Computed values

Compound; Space group; Case; Method; Remark; Result
cubic NiSi₂; Fm3̄m; free-standing 0.62 nm thick (111) film, 6 atomic planes, both sides ending in Si 0.78 Å above the adjacent Ni plane as cut, ordered H overlayer adsorbed on the upper side at 8 atoms nm⁻², current in the [101̄] direction at 300 K; PBEsol on rescaled r²SCAN geometries; not checked against measurements; ratio to the bulk's conductivity (at the same constant relaxation time) 0.639
Ti segregant at the N-terminated Ir(111)/WC-type TaN(0001) coincidence interface; -; 1.02 nm² of interface per solute atom, surface cell ratio 16:13, relative rotation 13.9°, residual TaN strain 2.7% / 2.7%; r2SCAN; "this method missed its lab check; an idealized interface, with no sites tried inside the TaN; the fracture surfaces are metastable"; "Rice-Wang change in the work of separation per solute atom (negative if embrittling) (solute on the TaN fracture surface) 0.13 eV; change in the work of separation per area (solute on the TaN fracture surface) 0.02 J/m²"
Ta(CH₃)₃Cl₂ + SiCl(CH₃)₃ → Ta(CH₃)₂Cl₃ + Si(CH₃)₄ (gas-phase ligand exchange); -; -; PW6B95-D3(BJ)//ωB97X-D3(BJ); not checked against measurements; reaction enthalpy at 298 K -43.0 kJ/mol
Ru(0001) covered by a quarter monolayer of hcp-hollow O in a (2×2) structure; -; band of the symmetric C-H stretch of CH3 bonded to Pt (2 modes per cell) at the reacting site after the step Pt(MeCp)Me3 → Pt(MeCp)Me2* + Me*, in-plane cell area of 1.0 nm²; rev-vdW-DF2; the product may have lower forms; mean length of the stretching bonds 1.101 Å
bare Au(111); -; ordered monolayer of the phosphonic acid C4H11O3P (R-PO(OH)2 → RPO3* + H2, R = butyl), 3.43 molecules per nm², 1 per cell; rev-vdW-DF2; "this kind of calculation missed its lab check; such changes were mostly too negative; without the herringbone reconstruction"; change in work function on coating 0.23 eV
amorphous 1:2:1 indium-gallium-zinc oxide; -; O atom (bonded to 2 Ga and 1 Zn at 1.82 to 1.93 Å) (the lower in coupling of 2 such), defect-free, melt-quenched sample 7; r2SCAN; "such values missed their lab check; a learned potential made the glass"; "quadrupole coupling C_Q of ¹⁷O 4.79 MHz; field-gradient asymmetry η 0.77"
monoclinic ZrO₂; -; Oᵢ center, spin state with total moment 0 μB for defect charge +2 and 1 μB for defect charge +1; DD-r²SCAN; "a lower electronic state was found; one charge is never the lowest (negative U); such values missed their lab check"; "relaxation energy (charge +2, from the geometry of charge +1) 1.74 eV; Huang Rhys factor (charge +2, from the geometry of charge +1) 27; effective phonon energy (charge +2, along the +2/+1 configuration coordinate) 61 meV; relaxation energy (charge +1, from the geometry of charge +2) 3.99 eV; Huang Rhys factor (charge +1, from the geometry of charge +2) 120; effective phonon energy (charge +1, along the +2/+1 configuration coordinate) 31 meV"
Si(111) with a full monolayer of OH groups in on-top sites; -; band of the O-H stretch of weakly hydrogen-bonded OH bonded to Si (one mode per cell) at the reacting site after the step O-H* + MoO2Cl2 → O-MoO2Cl* + HCl, in-plane cell area of 1.2 nm²; PBEsol; "not checked against measurements; an idealized termination; the product may have lower forms"; infrared intensity (per cell, field normal to the surface) 53 km/mol
HfO₂ in the monoclinic P21/c phase, anion-doped with S on 6.25% of anion sites; -; no external stress, supercell composition Hf₃₂O₆₀S₄; r²SCAN+rVV10; -; "effective coordination number of Hf 6.5; mean bond length of Hf 2.143 Å; effective coordination number of O 3.4; mean bond length of O 2.137 Å; effective coordination number of S 3.7; mean bond length of S 2.558 Å"
fluorinated monoclinic HfO₂(001) with 7.6 × 10¹⁴ bridging F atoms/cm²; -; "Si atom (in H6NSi2; bonded to 3 H and N; one of 2 alike) of reacted trisilylamine (split into H6NSi2 (on Hf) and SiH3 (on O)), coverage = 0.95/nm2"; r²SCAN+rVV10; "one of several forms of this termination; the surface is metastable, as it has a lower form; other products may be lower"; "shortest bond length Si-H 1.48 Å; longest bond length Si-H 1.50 Å; bond length Si-N 1.73 Å; height above the adsorbate-free surface's top heavy atom 1.8 Å"
Q³ α-cristobalite SiO₂(101) surface (4.9 SiOH nm⁻²); -; loss peak (mostly the O-H stretch of OH bonded to B) in the infrared difference spectrum (after less before, reacting groups only, field normal to the surface, 20 cm-1 line width) of the step B-O-H* + HfCl4 → B-O-HfCl3* + HCl (earlier: BCl3 binds at O-H and loses Cl as HCl, then H2O replaces the grafted group's Cl with OH, releasing HCl (twice)), in-plane cell area of 1.6 nm²; r²SCAN+rVV10; "such values missed their lab check in r2SCAN+rVV10; the product may have lower forms"; harmonic wavenumber 3808 cm-1
GaN:Zr (P63mc, [Zr] = 1.2×10²¹ cm⁻³, 2.78% of Ga sites); -; periodically doped with neutral impurities, r2SCAN cell parameters from before doping, excluding SOC; r2SCAN; not checked against measurements; "mean energy of the Zr d level in the conduction band (above the valence band edge) 4.26 eV; bottom of the Zr d level in the conduction band (above the valence band edge) 3.96 eV; top of the Zr d level in the conduction band (above the valence band edge) 4.93 eV; filling of the Zr d level in the conduction band 0.0 %; share on Zr of the Zr d level in the conduction band 55 %"
hydroxylated (001) surface of anatase TiO₂ with 4.7 terminal OH groups per nm²; -; "surface O atom (bonded to 2 Ti, and to Ti of the adsorbate; 1.0 Å below the adsorbate-free surface's top heavy atom) beside the adsorbed product of the step O-Ti(OMe)3* + H2O → O-Ti(OH)(OMe)2* + MeOH (earlier: Ti(OMe)4 monomer binds at O-H and loses OMe as MeOH), coverage = 0.78/nm2"; r²SCAN+rVV10; "the real surface's full reconstruction is left out; the product may have lower forms"; "shortest bond length O-Ti 1.98 Å; longest bond length O-Ti 2.34 Å; bond length O-Ti (to the adsorbate) 1.87 Å"
gas-phase formation of In(CH₃)I₂ and CH₄ from In(CH₃)₂I and HI by protonolysis; -; -; transition-state theory with Eckart tunneling on r²SCAN-D4//ωB97X-D3(BJ); the same calculation in ωB97M-V missed its lab check on rates; "log10 of the rate constant in cm³ molecule⁻¹ s⁻¹ (100 °C, high-pressure limit) -15.6; log10 of the rate constant in cm³ molecule⁻¹ s⁻¹ (200 °C, high-pressure limit) -15.2; log10 of the rate constant in cm³ molecule⁻¹ s⁻¹ (300 °C, high-pressure limit) -14.8; log10 of the rate constant in cm³ molecule⁻¹ s⁻¹ (400 °C, high-pressure limit) -14.5"
GaAs; -; (O_{As}–Ga_{As}) defect complex, charge -1, Cs symmetry, local vibrational mode: the 2nd highest of 2 found about its light atoms; r2SCAN; -; "share of the mode's kinetic energy (on the defect's O) 0.92; share of the mode's kinetic energy (on a Ga 2.03 Å from the defect's O, the higher in share of 2 such) 0.02; share of the mode's kinetic energy (on a Ga 2.03 Å from the defect's O, the lower in share of 2 such) 0.02; angle of the motion from a ⟨110⟩ direction (for the defect's O) 0 degrees"
bare ZrN(100) following fluorine adsorption, 4.8 × 10¹⁴ cm⁻² F added; -; reaction HF(g) → F(surface) + 1/2 H2(g), surface area of 0.84 nm² per cell; rev-vdW-DF2//r²SCAN+rVV10; not checked against measurements; mean reaction energy (from zero up to this coverage) -2.10 eV
amorphous InZnO_x (In/Zn = 5/1); -; "In atom (bonded to 6 O; 3.18 Å from the defect) at two interstitial H from a split H2 (charge 0; as one H on metal and a hydroxyl; the metals nearest to either H are In at 1.8 Å, Zn at 2.3 Å, In at 2.6 Å, In at 2.8 Å and In at 3.2 Å)"; r2SCAN; "such values missed their lab check, which had only other elements; a learned potential made the glass"; "quadrupole coupling C_Q of ¹¹⁵In -254 MHz; field-gradient asymmetry η 0.26"
bixbyite In₂O₃; Ia3̄; (Zn_{In}–N_{O}) defect complex, charge +3, C1 symmetry, local vibrational mode: the 2nd highest of 3, an asymmetric O-N-O stretch; r2SCAN; its lab check passed, but had no case like this; "harmonic wavenumber 946 cm-1; harmonic wavenumber (¹⁵N in place of ¹⁴N at the defect's N) 926 cm-1"
amorphous 1:4:1 indium-gallium-zinc oxide; -; "Zn atom (neighbours O at 1.94, 1.96, 2.01, 2.14 and 2.23 Å; nearest metal Ga at 2.75 Å), defect-free, melt-quenched sample 6"; HSE06 ΔSCF on r²SCAN geometries; "not checked against measurements; a learned potential made the glass"; core-level Zn 2p binding-energy shift (relative to its element's mean in the defect-free film) -0.09 eV
a Si dangling bond (backed by three N) near the interface of Si3N4 on GaN(1-100); -; 4.5 Å into the amorphous Si3N4 from interface 1, total charge 0, reaction: Si• + H2 → Si-H + H; HSE06; "one path at one site in one model; not checked against measurements"; reaction energy from separated reactants to separated products 0.70 eV
Sb-doped MgZnO₂ (Pmc2₁), 6.25% Sb_Mg, 1.3×10²¹ cm⁻³; -; ordered alloy, neutral dopants (periodic supercell), pristine r2SCAN lattice, site symmetry Cs, spin-orbit coupling excluded; LAK on r²SCAN geometries; "not checked against measurements; another form is close in energy, and other methods may prefer it"; "shift on doping of the lowest level into which the valence band edge splits -0.123 eV; spectral weight of the lowest level into which the valence band edge splits 41 %; shift on doping of the second-lowest level into which the valence band edge splits 0.078 eV; spectral weight of the second-lowest level into which the valence band edge splits 43 %"
amorphous 2:1:3 indium-gallium-zinc oxide; -; "O atom (bonded to 3 In; 2.97 Å from the defect) at an O vacancy (charge +2; the missing O was bonded to 3 In and 1 Ga; nearest metals In at 2.2 Å, In at 2.3 Å, In at 2.5 Å, Ga at 2.6 Å and Ga at 3.1 Å)"; r2SCAN; "not checked against measurements; a learned potential made the glass; without the cell's charged background, about 0.2 eV higher per unit of positive charge; with the core hole its sign may differ"; "initial-state O 1s binding-energy shift (relative to its element's mean in the defect-free film) -0.20 eV; initial-state O 1s binding-energy shift (relative to the same atom without the defect) 0.04 eV"
tetragonal (P42/nmc) Hf0.5Zr0.5O2 with Mg on 3.12% of the cation sites and Ta on 6.25% of the cation sites; -; stress-free, one quasi-random Zr15Hf14Ta2MgO64 cell; LDA; "not checked against measurements; the tetragonal cell is distorted, and is tetragonal only on average"; calculated band gap (counting any defect levels) 3.86 eV
surface reaction CH₄* → CH₃* + H* over Al-terminated Al₃Ta(110) with a preadsorbed CH₃ density of 8.6 per nm²; -; in-plane cell area 1.4 nm²; RPBE//rev-vdW-DF2; "the layer has a lower arrangement that the search missed; the layer rearranges into a higher form than its reference, and a lower one may exist"; "activation barrier from the adsorbed reactant 3.21 eV; energy of the transition state relative to the gas-phase reactant 3.27 eV; energy of the transition state less that on the clean surface, both relative to the gas 1.39 eV"
the gas-phase ligand exchange TaH3Cp2 + AlH3 → TaH4Cp + AlH2Cp; -; -; ωB97X-D3(BJ); -; "Ta-H distance (new bond in the first product) 1.77 Å; Ta-H Mayer bond order (new bond in the first product) 0.98; Hirshfeld charge on the Ta in the first product 0.43 e; Al-C distance (new bond in the second product) 2.23 Å; Al-C Mayer bond order (new bond in the second product) 1.88; Hirshfeld charge on the Al in the second product 0.40 e"
B at the coincidence interface of Cu(111) with Ta-terminated trigonal Ta2N(0001); -; one solute atom per 0.72 nm², matched at 13:9 surface cells, rotated by 13.9°, Ta2N strained by -1.2% and -1.2%; r2SCAN; "not checked against measurements; an idealized interface, with no sites tried inside the Ta2N; the conductor would break within itself first"; free-surface segregation energy from an interstitial site in bulk Cu (negative if bound) (solute on the Cu fracture surface) -0.34 eV
unfunctionalized (101̄0) face of ZnO in the wurtzite structure; -; "C atom (in CH3; bonded to 3 H, and to Zn of the surface) of the adsorbed product of the step GaMe3 → GaMe2* + Me*, coverage = 0.75/nm2"; r²SCAN ΔSCF on r²SCAN+rVV10 geometries; "its lab check passed, but had no case like this; the product may have lower forms"; core-level C 1s binding energy (from the vacuum level of the adsorbate-free surface, calibrated to one measured line) 287.73 eV
4H-SiC; P63mc; Re on Si's site, 4H polytype, charge +1, spin 1, on the quasi-cubic site of Si, about C3v symmetry, nucleus: Re with 4 C at 1.97 to 1.99 Å, part of the defect and with the most spin; HSE06; -; "net spin on the atom (in its Voronoi cell) 1.433 electrons; net s spin on the atom (in its PAW sphere) 0.019 electrons; net p spin on the atom (in its PAW sphere) -0.001 electrons; net d spin on the atom (in its PAW sphere) 1.440 electrons"
hexagonal Ti₅Si₃; P6₃/mcm; Cl trapped at a vacancy of Si, Cl coordinated by 9 Ti and 2 Si; r²SCAN+rVV10 on rescaled r²SCAN geometries; not checked against measurements; "binding energy of interstitial Cl to the vacancy (positive if they attract, without zero-point energy) 0.99 eV; binding energy of interstitial Cl to the vacancy (positive if they attract, with zero-point energy from r2SCAN) 1.01 eV"
gas-phase dissociative electron attachment e⁻ + YH(OiPr)2 → Y(OiPr)2⁻ + H; -; -; PBE0-D3(BJ)//ωB97X-D3(BJ); not checked against measurements; thermochemical threshold energy at 0 K 2.03 eV
gas-phase dissociative electron attachment e⁻ + Cr(CO)5(NCMe) → Cr(CO)5⁻ + MeCN; -; NCMe: acetonitrile; B2GP-PLYP-D3(BJ)//ωB97X-D3(BJ); "not checked against measurements; spin-contaminated"; thermochemical threshold energy at 0 K -0.24 eV
interstitial O near the interface of ZrO₂/SiO₂ on Si(001); -; in amorphous SiO₂, 0.9 Å from interface 1 (SiO₂ on the top Si(001) surface), bonded to 2 Si for q = +1 and 2 Si for q = -2; HSE06; "one site in one model; its rebonding leaves an atom further out short of a bond; the defect moves or rebonds away from this site"; "net spin moment (charge state 0) 0.00 μB; length of the O atom's shortest bond, to Si (charge state 0) 1.627 Å; intrinsic atomic orbital (IAO) charge of the O atom (charge state 0) -0.92 e; largest Hirshfeld spin of one atom, on Si (charge state 0) -0.17 μB"